Calculated properties

formula	symmetry	case	theory	remark	result
Rh10SnPb intermetallic	C2/m, #12	+2% uniaxial strain along [100]	hybrid DFT (HSE06)	-	calculated E_g 0.00 eV
YSbO3	R3m, #160	at 1.5 GPa	DFT (r2SCAN)	-	static dielectric constant 8.2
kesterite Ag2ZnSiS4	-	-	PET-MAD-S 1.6 (machine-learned potential)	-	K_0 63 GPa
LaCu2B2C	I4/mmm, #139	on the lattice of LaIr2B2C	WC	-	average DOS within approximately ±0.2 eV of the Fermi level 0.455 states/eV per atom
Ta2NbSi3C6	P3m1, #156	-	DFT (r2SCAN)	-	average DOS within approximately ±0.4 eV of the Fermi level 0.316 states/eV per atom
Mg3Zn3S4Se2	P4mm	on the lattice of Mg3Cd3S4Se2	HSE12	-	calculated minimum direct band gap 1.971 eV
MgSc2SiN4	I-42m, #121	-	r2SCAN+D3(BJ)-ATM	-	volume per atom 12.5 Å³/atom
CsRbGeCl4	I4mm, #107	+2% uniaxial strain along [110]	DFT (PBEsol)	-	E_strain 0.848 meV/atom; axial stress under uniaxial loading (tensile positive) 0.424 GPa
silver mercury indium selenide AgHg2InSe4	I-42m, #121	-	DFT (PBEsol)	-	formation energy from the elements -0.29 eV/atom
ordered Hg0.5Cd0.25Zn0.25Te	I-4, #82	-	r2SCAN+D4	-	volume per atom 33.1 Å³/atom
WTaAl6 intermetallic	C2/m, #12	-	HISS	-	average DOS within approximately ±0.2 eV of the Fermi level 0.297 states/eV per atom
Ca2CdIBr5	Cm	+2.4% uniaxial strain along [010], other dimensions held	r2SCAN+D3(BJ)	-	lowest q = 0 optical phonon frequency ν_opt (minus sign if imaginary) 31.63 cm^-1
Ta3W5 intermetallic	Pmm2, #25	-	DFT (r2SCAN)	-	average DOS within approximately ±0.2 eV of the Fermi level 0.763 states/eV per atom
magnesium arsenide MgAs2	I4122, #98	at 1 GPa	DFT (r2SCAN)	-	a 7.867 Å; c lattice constant 4.575 Å; ρ_calc 4.086 g/cm^3; mean nearest-neighbour (NN) spacing 2.520 Å; minimum first-shell coordination distance d_min of As 2.457 Å; distance from As to its farthest first-shell neighbor 2.645 Å
ordered GeS0.75Te0.25	R3m, #160	-	PET-OMAD-S (machine-learned potential)	-	formation energy from the elements -0.04 eV/atom
cesium rubidium iridium telluride CsRb2Ir3Te6	Cm, #8	-	hybrid DFT (HSE06)	-	lowest q = 0 optical phonon frequency ν_opt (minus sign if imaginary) 53.57 cm^-1
beryllium tin lead antimonide Be2SnPbSb4	I-4, #82	-	DFT (r2SCAN)	-	ρ_calc 6.000 g/cm^3; mean nearest-neighbour (NN) spacing 2.565 Å; a 6.114 Å; c lattice constant 12.30 Å; mean Sn–neighbor distance (4 nearest neighbors) 2.836 Å; mean Pb–neighbor distance (4 nearest neighbors) 2.907 Å
hafnium vanadium niobium nitride Hf2VNbN4	P3m1, #156	-	MACE-MPA-0 (machine-learned potential)	-	formation energy from the elements -1.38 eV/atom
Mg4AsSe2Cl	I4/mmm	-	DFT (r2SCAN)	-	m_e* 0.32 m_0
BiO2	C2/c	-	PET-OMat-S (machine-learned potential)	-	lowest q = 0 optical phonon frequency ν_opt (minus sign if imaginary) 50.54 cm^-1
GaCl (gallium(I) chloride)	Cmcm, #63	+1.6% uniaxial strain along [001]	DFT-LDA	doubtful: it relaxed to a cell whose proportions differ from the given one's by over 8%	volume per atom 23.7 Å³/atom
tin sulfide Sn4S5	I4/m, #87	+2.4% biaxial strain in the (110) plane, other dimensions held	DFT (r2SCAN)	-	mean nearest-neighbour (NN) spacing 2.665 Å; minimum first-shell coordination distance d_min of Sn 2.637 Å; distance from Sn to its farthest first-shell neighbor 3.129 Å
ordered CdSe0.5Te0.5	I-42d, #122	at 2 GPa	MS1	-	volume per atom 30.7 Å³/atom
Ti3In intermetallic	I4/mmm, #139	+2% uniaxial strain along [001]	DFT (PBEsol)	-	volume per atom 17.6 Å³/atom